DFT results

r2SCAN predicts that an O atom (neighbours Ga at 1.85 Å (which has 4 O), In at 2.12 Å (5 O), In at 2.15 Å (5 O); 3.63 Å from the defect) at an O vacancy holding two H (charge 0; as two H on metals; the missing O was bonded to 3 In and 1 Ga; nearest metals Ga at 1.7 Å, In at 2.1 Å, In at 2.3 Å, In at 2.6 Å and Zn at 3.4 Å) in amorphous InGaZnO4 (remark: not checked against measurements; a learned potential made the glass; with the core hole its sign may differ) has an initial-state chemical shift of the O 1s binding energy from its mean in the defect-free film of -0.06 eV and an O 1s binding energy shift without final-state effects, relative to the same atom in the absence of the defect of -0.51 eV. HSE06 gives interstitial Tc in diamond cubic Si (Fd-3m) (charge 0, spin 1/2, about D2d symmetry, nucleus: Si with 4 Si at 2.36 Å, 6.08 Å from the atom with the most spin, mean of 8 alike) (remark: sensitive to the k-mesh; the isotropic part lacks core polarization) a ²⁹Si isotropic hyperfine coupling constant of -3.84 MHz and an anisotropic ²⁹Si hyperfine constant b (A∥ = a + 2b) of -0.51 MHz. r2SCAN predicts that an O atom (bonded to 3 In and 1 Ga; 3.06 Å from the defect) at an O vacancy (charge 0; the missing O was bonded to 3 In and 1 Ga; nearest metals Ga at 1.4 Å, In at 1.8 Å, In at 2.3 Å, In at 2.9 Å and Ga at 3.7 Å) in a-InGaZnO (In:Ga:Zn = 3:2:1) (remark: such values missed their lab check; a learned potential made the glass; the structure isn't a minimum in HSE06) has a ¹⁷O quadrupolar coupling constant C_Q of 2.87 MHz and an electric-field-gradient (EFG) asymmetry η of 0.47. optB88-vdW//rev-vdW-DF2 predicts that the reaction CH3CH2CH2* → CH3CH2CH* + H* on Si-terminated TiSi(210) (axes b < c < a) (remark: not checked against measurements) has a reaction energy E<sub>rxn</sub>, non-interacting separate adsorbates of -0.23 eV. harmonic transition-state theory on rev-vdW-DF2 predicts that the surface reaction IrF_ad → Ir_ad + F_ad on O/Ir(111) (O precoverage 7.8 atoms nm⁻²) (in-plane cell area 1.03 nm²) (remark: this method missed its lab check on clean surfaces' barriers; the barrier may be too high, as the path starts above the reactants' lowest state) has a decadic logarithm of the forward rate coefficient in s⁻¹ at 200 °C of 2.5, a decadic logarithm of the forward rate coefficient in s⁻¹ at 300 °C of 4.2, a decadic logarithm of the forward rate coefficient in s⁻¹ at 400 °C of 5.4 and a common logarithm of the rate constant of the back reaction in s⁻¹ per site, at 300 °C and unit coverages of 6.0. r2SCAN+rVV10 gives a top Al atom (originally bonded to 4 F and 2 O) carrying 1 CO on AlOF in the amorphous phase (rebuilt surface geometry, in-plane cell area 1.39 nm²) (remark: a state may be metastable; one site of one small amorphous model) a Bader charge of the Al atom of 2.62 e, a sum of the Bader charges of the ligands of 0.01 e, a distance the Al atom is displaced outwards of -0.12 angstrom, a minimum Al-surface bond length of 1.79 angstrom and a no. of Al-surface bonds left of 5. HSE06 gives interstitial Cr in tetragonal PbTiO3 (P4mm) (with the pure elements as reservoirs) (remark: a lower state may be missing; a hybrid suits this metal reservoir poorly; not checked against measurements) a defect formation energy with E<sub>F</sub> halfway between the VBM and CBM of -0.50 eV, a most stable charge state with the Fermi level at midgap of 2 e, a defect formation energy at the valence band maximum (q = +3) of -4.48 eV, a defect formation energy at the valence band maximum (q = +2) of -3.65 eV, a defect formation energy at the valence band maximum (q = +1) of -0.84 eV and a defect formation energy at the valence band maximum (q = 0) of 2.07 eV. ωB97M-V with measured sublimation enthalpies and rev-vdW-DF2's formation energy of the solid gives the reaction Ti(N(CH3)2)4(g) + Al(C2H5)3(g) → TiAl(s) + 2 HN(CH3)2(g) + 2 CH3NCH2(g) + 3 C2H4(g) + 3/2 H2(g) (remark: this method missed its lab check) a reaction enthalpy at 298 K of 4.90 eV. r2SCAN+SOC + Boltzmann transport with a constant mean free path gives SrCd<sub>2</sub>Ge<sub>2</sub> (I4/mmm, No. 139) (structure optimized with r2SCAN) (remark: the same calculation in r2SCAN missed its lab check; the mean Hall coefficient's sign depends on the scattering that is assumed) an initial slope dρ_H/dB of the ordinary Hall resistivity for B ∥ a at 295 K (negative if electron-like) of -1.34 ×10⁻¹⁰ m³/C, a low-field ordinary Hall coefficient R<sub>H</sub> at 295 K for B ∥ c of -0.870 ×10⁻¹⁰ m³/C and an orientation-averaged normal Hall coefficient at 295 K (low field, negative for n-type conduction) of -1.18 ×10⁻¹⁰ m³/C. rev-vdW-DF2 gives the band of the torsion of OH bonded to Si (one mode per cell) at the reacting site after the step O-H* + SiH3(NiPr2) → O-SiH3* + HNiPr2 on a-SiO<sub>2</sub> surface at a coverage of 4.1 OH/nm² (in-plane cell area of 1.5 nm²) (remark: such values missed their lab check in r2SCAN+rVV10; one small patch, and a learned potential made the glass; the product may have lower forms; less sure, as it couples to atoms that were held) a harmonic normal-mode frequency of 520 cm⁻¹. PBEsol on r2SCAN+rVV10 geometries predicts that La in place of Hf paired with a vacancy of O at the 180° domain wall on (100) in polar orthorhombic (Pca21) HfO2 (with the tetragonal pattern reversed and the polar layers in register, charge +1, defect at (0, 0, 0) and (0.25, -0.25, -0.25) of the non-polar parent's cell, 3-fold O site, one defect per 51 Å² of wall) (remark: not checked against measurements; uncorrected for its images' field, which can attract the wall) has an unsigned energy difference of the defect between the two domains of 0.208 eV. ωB97M-V/SMD//B3LYP-D4 with no outer waters predicts that the uncharged aqueous species [RuO<sub>2</sub>F(OH)(H<sub>2</sub>O)] (trigonal bipyramidal, triplet) has an ε<sub>HOMO</sub> of -10.351 eV, a LUMO eigenvalue (state may have diffuse character) of -2.096 eV, a ΔE<sub>solv</sub> (continuum model) of -100.8 kJ/mol and a dipole moment of 8.60 D. r2SCAN+rVV10 predicts that the reaction Ga* + F* + H(Me2amd)(g) → Ga(Me2amd)* + HF(g) (Me2amd = N,N'-dimethylacetamidinate) at a top Ga atom (originally bonded to 3 F and 2 O) on fluorinated beta-Ga<sub>2</sub>O<sub>3</sub>(010), 11.6 F/nm² (surface area of 1.37 nm² per cell) (remark: not checked against measurements; the surface is metastable, as it has a lower form) has an energy of reaction for ligand uptake of -1.38 eV. RPBE + Boltzmann transport predicts that D019 Ni<sub>3</sub>Sn (remark: the same calculation in r2SCAN missed its lab check) has a ρ<sub>a</sub>(673 K), phonon-limited of 46.0 μΩ cm, a phonon-limited electrical resistivity along c at 673 K of 17.6 μΩ cm and an orientationally averaged phonon-limited resistivity at 673 K of 29.9 μΩ cm. HSE06 predicts that vacant O site in amorphous In–Ga–Zn oxide (In:Ga:Zn = 4:1:1) (simulation cell of 174 atoms, sample ID 5) (remark: a learned potential made the glass; not checked against measurements; the RPA puts such levels lower in energy; corrected for the glass's own relaxation) has an E<sub>CBM</sub> − ε(+2/0), each charge state in its own ground-state site of -0.50 eV. ωB97M-V//r2SCAN+rVV10 gives the reaction Al* + F* + Hhfac(g) → Al(hfac)* + HF(g) at a top Al atom (originally bonded to 3 N and 3 F) on AlN(0001), with three F for every four top Al atoms (1.33 nm² cell) (remark: not checked against measurements; the polar slab has an unscreened field) an energy of reaction for ligand uptake of -1.69 eV. ωB97M-V//ωB97X-D3(BJ) predicts that the reaction Fe(CO)<sub>3</sub>(N<sub>2</sub>)(g) + e⁻ → Fe(CO)<sub>2</sub>(N<sub>2</sub>)⁺(g) + CO(g) + 2e⁻ (remark: not checked against measurements; far from the other functionals) has a thermodynamic threshold energy at 0 K of 7.56 eV. r2SCAN gives fcc Cu(100) with one adsorbed Cu atom per cell (slab supercell with a 102 Å² surface area per side) a mean distance between added Cu atoms and their bonded Cu neighbors in the substrate of 2.38 angstrom. optB88-vdW//rev-vdW-DF2 predicts that an adsorbed CH<sub>3</sub>O layer on Si-terminated h-MoSi<sub>2</sub>(10-11) (in-plane cell area 1.07 nm²) (remark: not checked against measurements; the surface itself rearranges; at best metastable in rev-vdW-DF2) has a mean formation energy per adsorbate at 9.4 per nm², referenced to CH<sub>4</sub>(g), H<sub>2</sub>O(g) and H<sub>2</sub>(g) of 0.03 eV. r2SCAN + T-matrix and Boltzmann transport gives a Ni interstitial defect in B3 aluminum antimonide (neutral charge state) (remark: this method missed its lab check) a defect concentration at which κ<sub>latt</sub>(300 K) is 10% below its defect-free value of 5.4e+18 cm⁻³ and a defect concentration at which κ<sub>latt</sub>(300 K) is 50% below its defect-free value of 7.7e+19 cm⁻³. LDA predicts that wurtzite AlN with 16.7% Lu on the cation sublattice ((0001) film, ε<sub>xx</sub> = ε<sub>yy</sub> = -2%, single SQS cell (Al<sub>40</sub>Lu<sub>8</sub>N<sub>48</sub>), single ferroelectric domain) (remark: the same calculation in r2SCAN+rVV10 missed its lab check) has an effective piezoelectric coefficient d<sub>33</sub>,f of a clamped film along the film normal of 4.48 pm/V. PBEsol ΔSCF on r2SCAN+rVV10 geometries gives a surface Si atom (bonded to 3 N, and to F of the adsorbate; 0.2 Å below the adsorbate-free surface's top heavy atom) beside reacted HF (split into F (on Si) and H (on N)) on pristine β-Si<sub>3</sub>N<sub>4</sub>(0001) (coverage = 0.67/nm2) (remark: its lab check passed, but had no case like this; the surface is metastable, as it has a lower form; other products may be lower) a Si 2p3/2 core-level binding energy (CLBE, from the surface's pre-adsorption vacuum level, aligned to one measured peak) of 107.67 eV and a ΔBE(Si 2p3/2) vs. the substrate peak of 0.94 eV. r2SCAN predicts that a Ge-for-La substitution complexed with a N-for-O substitution in A-lanthanum(III) oxide (charge +2, at a 4-fold site of O, C1 symmetry, local vibrational mode: the 3rd highest of 3 found about its light atoms) (remark: its lab check passed, but had no case like this; further local modes may be missing) has a mode frequency (harmonic) of 646 cm⁻¹ and a localised-mode wavenumber in the harmonic approximation for ¹⁵N rather than ¹⁴N on the defect's N site of 634 cm⁻¹. r2SCAN ΔSCF on r2SCAN+rVV10 geometries gives a C atom (bonded to 3 H and N; one of 8 alike) of intact adsorbed Hf(NMe2)4 on bare MgO(100) (coverage 0.71 per nm²) (remark: its lab check passed, but had no case like this) a C 1s core-level binding energy (CLBE, from the surface's pre-adsorption vacuum level, aligned to one measured peak) of 290.02 eV.